Simulation summary

| Formula | Symmetry | Case | Theory | Result |
|---|---|---|---|---|
| Sb2Te3 | #62 | freestanding sheet, 1 layer thick | PBEsol+D3 | valence band maximum below the vacuum level 4.70 eV |
| Al2InN3 | #186 | O at the N position (O_N) (next to 1 Al and 3 In), 1/18 substitution | MACE-MPA-0 (machine-learned potential) | ΔE_sub -2.78 eV |